Calculations on a Ga atom (bonded to 3 C, and to O of the surface) of intact adsorbed GaEt3 on O-precovered Ru(0001) (0.25 ML, hcp sites, 2×2) (surface coverage 0.99 nm⁻²) with r2SCAN ΔSCF on r2SCAN+rVV10 geometries (remark: not checked against measurements; at best metastable, as a reacted form is lower) yield a core-level Ga 2p3/2 binding-energy shift (relative to Ga bonded to 3 C in gaseous GaEt3, after adding the adsorbate-free surface's work function) of -1.62 eV, an initial-state part of the Ga 2p3/2 shift (relative to Ga bonded to 3 C in gaseous GaEt3, after adding the adsorbate-free surface's work function) of 0.26 eV and a final-state (screening) part of the Ga 2p3/2 shift (relative to Ga bonded to 3 C in gaseous GaEt3, after adding the adsorbate-free surface's work function) of -1.88 eV.

With RPBE//r2SCAN+rVV10, we obtain for the etch step *Hf + *OH + HF(g) + H2O(g) → *Hf-F + H2O(g) + H2O(g) (HF turning OH into H2O, with H2O as the proton's relay) on hydroxylated monoclinic HfO2(-111) slab with surface densities of 2.3 terminal OH, 2.3 bridging OH and 2.3 H2O per nm² (1.31 nm² supercell) (remark: not checked against measurements) a total binding energy of the two co-adsorbed molecules before reaction (negative if bound) of -0.71 eV, an overall reaction energy, separated reactants to separated products of -0.51 eV, an overall reaction energy at the most favorable site found, separated reactants to separated products of -0.57 eV and an energy of the adsorbed product state with respect to the separated reactants of -1.24 eV.

Calculations on the gas-phase protolysis Ir(EtCp)(cod) + CH3OH → Ir(CH3O)(cod) + EtCpH (EtCpH: 1-ethylcyclopentadiene, cod: 1,5-cyclooctadiene) with ωB97M-V//ωB97X-D3(BJ) (remark: this method missed its lab check on activation energies; the saddle lies below the separated products; part of the path wasn't followed, so the barrier may be higher) yield an enthalpy of the singlet transition state relative to the separated reactants at 298 K of 112.3 kJ mol⁻¹.

With rev-vdW-DF2//r2SCAN+rVV10, we obtain for the reaction Hacac → acac* + H* (by O-H scission, opening one of the surface's Si-Si bonds; Hacac = acetylacetone (enol)) on H-capped silicon (100)-(2×1) surface, one H on each atom of the dimers (surface cell area 1.18 nm²) (remark: not checked against measurements) a reaction energy from the separated reactants to the adsorbed products, with the surface annealed of -0.51 eV.

Calculations on NEt3 adsorbed on α-cristobalite SiO2(101) with 2.4 OSiMe3 and 2.4 OH per nm² (molecular adsorption, coverage 0.61 nm⁻²) with ωB97M-V//r2SCAN+rVV10 (remark: not checked against measurements; distant slab atoms move, so it may depend on the cell's size; one of several forms of this termination) yield an adsorption energy, defined as E(adsorbate/surface) − E(surface) − E(free adsorbate) of -0.71 eV.

Calculations on Li on Ga's site next to interstitial Li in wurtzite GaN in P63mc (charge -1, Cs symmetry, local vibrational mode: the 6th highest of 9 found about its light atoms, in a phonon gap) with r²SCAN (remark: its lab check passed, but had no case like this; further local modes may be missing) yield an isotope shift of the harmonic wavenumber (⁶Li in place of ⁷Li at both of the defect's Li) of 7.3 cm-1 and a harmonic wavenumber shift Δν for ¹⁵N-for-¹⁴N substitution at one nitrogen atom 1.85 Å from the defect's lithium of -6.9 cm^-1.

Calculations on an In atom (bonded to 5 O; to 6 O without the defect; 2.58 Å from the defect) at an O vacancy holding two H (charge +2; as one H on metal and a hydroxyl; the missing O was bonded to 2 In, 1 Ga and 1 Zn; nearest metals Ga at 1.7 Å, Zn at 2.0 Å, In at 2.6 Å, In at 2.9 Å and Ga at 3.1 Å) in amorphous InGaZnO4 of low density (5.53 g/cm³) with HSE06 on r2SCAN geometries (remark: such values missed their lab check, which had only other elements; a learned potential made the glass) yield a ¹¹⁵In nuclear quadrupole coupling constant (C_Q) of 180 MHz.

Calculations on monoclinic Hf0.5Zr0.5O2, space group P21/c, doped with lead (9.38% of cation sites) and containing 4.69% compensating oxygen vacancies (0 GPa, Zr15Hf14Pb3O61 quasirandom supercell, single configuration) with r²SCAN (remark: not checked against measurements) yield a direction-averaged optical permittivity of 4.84.

With r²SCAN, we obtain for the Va_Al–Va_O complex in rhombohedral lanthanum aluminate (charge -1, atom: Al with 5 O at 1.77 to 1.87 Å, 2.1 Å from the defect) a ground-state Bader charge of Al of 2.48 e and a Bader charge difference Δq of Al (defective minus pristine crystal) of -0.04 e.

With transition-state theory on rev-vdW-DF2//r2SCAN+rVV10, we obtain for the reaction PH3(g) → PH2* + H* (dissociative adsorption; PH2 goes to the Si atom and H to the Ga atom) at the two atoms of one dimer (bare Si and bare Ga) on clean Si(001)-(2×1) surface (2.36 nm² supercell) (remark: r2SCAN+rVV10 missed its lab check on barriers; the adsorbed state is at another site) a log₁₀ of the first-order rate constant for reaction from the adsorbed state, in s⁻¹, at 400 °C of 5.3, a log₁₀ of the first-order rate constant for reaction from the adsorbed state, in s⁻¹, at 600 °C of 7.0, a log₁₀ of the first-order rate constant for reaction from the adsorbed state, in s⁻¹, at 800 °C of 8.1 and a log₁₀ of the first-order rate constant for reaction from the adsorbed state, in s⁻¹, at 1000 °C of 8.8.

Calculations on a two-atom system of uncharged Ca and La in free space (head-on impact, CM-frame energies, lowest electronic state obtained) with scalar-relativistic MP2 (remark: not checked against measurements; less sure, as one determinant describes the pair poorly) yield a minimum approach distance at an energy of 1 eV of 2.669 Å and a minimum approach distance at an energy of 3 eV of 2.190 Å.

Calculations on Ti-substituted HfO2 with the tetragonal P42/nmc structure and an Ti cation fraction of 6.25% (0 GPa, Hf30Ti2O64 quasirandom supercell, single configuration) with LDA (remark: not checked against measurements; the tetragonal cell is distorted, and is tetragonal only on average) yield a calculated E_gap (counting any defect levels) of 3.4 eV.

With r2SCAN+rVV10 on rescaled rev-vdW-DF2 geometries, we obtain for subsurface interstitial O under the Ir(111) surface (1.7 O atoms/nm², most stable site 2.15 to 4.3 Å deep) (remark: the same calculation in rev-vdW-DF2 missed its lab check on pure metals) a ΔE_abs of O vs. gas-phase H2O − H2 (negative = exothermic) of 4.56 eV and a ΔE vs. O(ads) of 4.09 eV.

With r²SCAN, we obtain for an In atom (bonded to 5 O; 3.85 Å from the defect) at an O vacancy holding one H (charge +1; as H on metal; the missing O was bonded to 3 In and 1 Zn; nearest metals In at 2.1 Å, In at 2.2 Å, Zn at 2.4 Å, In at 2.8 Å and In at 3.4 Å) in a-InGaZnO (In:Ga:Zn = 10:1:1) (remark: not checked against measurements; a learned potential made the glass; without the cell's charged background, about 0.2 eV higher per unit of positive charge; with the core hole its sign may differ) an initial-state ΔBE(In 1s) vs. the In mean in the defect-free film of 0.07 eV and an initial-state In 1s core-level binding energy shift relative to the same atom in the defect-free structure of 0.15 eV.

With r2SCAN+rVV10, we obtain for a free-standing (100) film of 6 cation layers cut from monoclinic (P21/c) Hf0.5Zr0.5O2 (Hf and Zr in alternate planes, with 1 HCl taken up on each face per 27 Å² cell) (remark: not checked against measurements; sensitive to the arrangement of H) a mean d(cation–OH) for OH bonded to 2 cations on the face with lower E_vac of 2.09 Å and an average net Bader charge of OH with 2 cation neighbors at the lower-vacuum-level surface of -0.65 e.

With ωB97M-V//PBE0-D3(BJ), we obtain for gaseous WF4 an electronic ground-state spin multiplicity of 1.